First-principles data

rev-vdW-DF2 run on hydroxylated α-cristobalite SiO2(101) (single silanols, 4.9 OH/nm²), band of the Si-O stretch of O bonded to Si and Zn (one mode per cell) at the reacting site after the step O-SiMe3* + ZnEt2 → O-ZnEt* + SiMe3Et (earlier: SiMe3(NMe2) binds at O-H and loses NMe2 as HNMe2), cell area 1.6 nm² (remark: not checked against measurements; the product may have lower forms) finished: infrared intensity (per cell, field normal to the surface) = 180 km/mol